a single Y adatom on monolayer MoS2 by r2SCAN+rVV10 → distance to the nearest S atom (at its lowest site) 2.43 Å, height above the clean surface's outermost atom (at its lowest site) 1.48 Å, Bader charge (at its lowest site) 1.69 e, magnitude of its Hirshfeld spin moment (at its lowest site) 0.20 μB